Simulation summary

Q: What does r2SCAN on HSE06 geometries give for Sc on Hf's site next to Si on Hf's site in HfO2 (space group Pca21) (charge 0, spin 1/2, about C1 symmetry, nucleus: Hf with 7 O at 2.01 to 2.65 Å, 2.65 Å from the atom with the most spin, mean of 2 alike) (remark: a lower, rearranged state exists; the electron may be partly the host's own)?
A: The integrated spin magnetization in the atom's Voronoi volume is -0.003 electrons.

Q: What does DD-PBE0 on HSE06 geometries give for Re on Si's site in 4H-SiC (space group P63mc) (4H polytype, charge +1, spin 1, on the quasi-cubic site of Si, about C3v symmetry, nucleus: Re with 4 C at 1.97 to 1.99 Å, part of the defect and with the most spin)?
A: The integrated spin magnetization in the atom's Voronoi volume is 1.378 electrons.

Task: estimate the PBEsol on HSE06 geometries result for a substitutional Se atom neighboring an interstitial F atom (Se_{Si}–Fᵢ) in Si-I (charge 0, spin 1/2, about Cs symmetry, nucleus: Si with 3 Si at 2.34 to 2.35 Å and 1 Se at 2.42 Å, with the most spin, mean of 2 alike) (remark: probably depends on the cell's size; sensitive to the k-mesh).
Answer: integrated spin magnetization in the atom's Voronoi volume 0.051 electrons

Task: estimate the DD-PBE0 on HSE06 geometries result for a C dopant on an O site neighboring a W dopant on a Hf site (CO–WHf) in HfZrO₄ (space group #7) (polar orthorhombic phase, Hf and Zr in alternate (001) planes, charge -1, spin 1/2, on the O site with 1 Hf and 2 Zr at a mean 2.11 Å, about C1 symmetry, nucleus: Zr with 6 O at 2.10 to 2.28 Å and 1 C at 2.15 Å, 3.53 Å from the atom with the most spin).
Answer: integrated spin magnetization in the atom's Voronoi volume -0.007 electrons